LDA gives an ultrathin sheet of Sb₂SSeTe (both in-plane lattice constants changed by +3%) (remark: doubtful) an electron affinity of 4.7 eV.
PBE gives a 2D form of HfZrSiGeTe$_{8}$ (uniaxial Δa/a$_{0}$ = +1%, with a the shortest lattice vector) an electron affinity of 4.0 eV.
LDA predicts that a 2D form of MoSeTe (strained +0.75% along both in-plane axes) (remark: doubtful) has an electron affinity of 5.0 eV.
r2SCAN+D4 predicts that a 2D form of indium monosulfide (InS) (uniaxial strain of +1.6% in the sheet plane, transverse to the shortest primitive vector) has an electron affinity of 4.6 eV.
LDA gives a 2D form of InGaSe$_{2}$ (remark: doubtful) an electron affinity of 4.5 eV.
HSEsol gives a 2D form of germanium carbide (GeC) (uniaxial Δa/a$_{0}$ = +0.8%, with a the shortest lattice vector) an electron affinity of 2.5 eV.
LAK gives a 2D form of germanium monoselenide (GeSe) (remark: doubtful) an electron affinity of 3.6 eV.
HSE06@PBE gives a 2D form of SnGeSe$_{2}$ an electron affinity of 3.8 eV.
PBE gives a 2D form of Zr$_{2}$SnPtS$_{8}$ an electron affinity of 5.5 eV.
PBE gives a 2D form of gallium(II) selenide (GaSe) an electron affinity of 3.8 eV.
PBE predicts that a 2D form of nickel dichloride (NiCl$_{2}$) (strained -1.2% along both in-plane axes) has an electron affinity of 5.4 eV.
PBE gives a 2D form of ZrSnS$_{4}$ an electron affinity of 6.3 eV.
rev-vdW-DF2 gives a sheet of Hf2ZrS6 an electron affinity of 5.4 eV.
r2SCAN gives a 2D form of In$_{3}$GaSe$_{3}$S (strained -1.5% along both in-plane axes) (remark: doubtful) an electron affinity of 4.1 eV.
r2SCAN predicts that a 2D form of tungsten telluride (WTe$_{2}$) has an electron affinity of 3.7 eV.
LAK predicts that a 2D form of ZrSnS$_{2}$Se$_{2}$ (uniaxial Δa/a$_{0}$ = +1%, with a the shortest lattice vector) (remark: doubtful) has an electron affinity of 6.2 eV.